DFT results

According to LAK on r²SCAN geometries, a Zn atom (bonded to 4 O; 3.50 Å from the defect) at an O vacancy holding one H (charge -1; as H on metal; the missing O was bonded to 2 In and 2 Zn; nearest metals Zn at 1.6 Å, Zn at 2.2 Å, In at 2.3 Å, In at 2.6 Å and Zn at 3.1 Å) in non-crystalline InGaZnO4 (remark: such values missed their lab check; a learned potential made the glass; it may ionize in a larger cell; metals trap two of the electrons, and in HSE06 such forms are almost never as stable as charge +1; includes a lasting rearrangement of the glass) has a ⁶⁷Zn quadrupole coupling C_Q (eQV_zz/h) of 14.3 MHz.

According to r²SCAN on r²SCAN+rVV10 geometries, a C atom (in C4H13N2Si; bonded to 3 H and N; C-N 1.49 Å; one of 3 alike) of reacted SiH(NMe2)3 (split into C4H13N2Si (on Si) and C2H6N (on Si)) on bare Si(100), with buckled dimers (p(2×2)) (coverage 0.85 per nm²) (remark: other products may be lower) has a ground-state Bader charge of C of 0.23 e, a Bader charge of C with the core hole (hole charge included) of -0.78 e, an adsorbate's uptake of Bader electrons in response to core ionisation (overstates the charge transfer) of 0.31 and an initial-state ΔBE(C 1s) range across like atoms (max − min) of 0.31 eV.

According to HSE06, an interstitial sodium atom (Na_{i}) in ordered Hf0.5Zr0.5O2 [P-1] (ordered alloy) (remark: a lower state may be missing; the carriers may be the host's own; this method missed its lab check on levels) has a zero-phonon line for hole capture in charge state 0 of 5.07 eV, a Franck-Condon shift d_FC for capture of a hole by a center of charge 0 of 0.98 eV, a luminescence peak if a centre of charge 0 captures a hole radiatively of 4.09 eV and an emission FWHM at room temperature for hole capture in charge state 0 of 0.64 eV.

According to LDA on r²SCAN geometries, the I1 stacking fault on (0001) in GaAs [P63mc] (remark: not checked against measurements) has a planar fault energy of -29.4 mJ/m².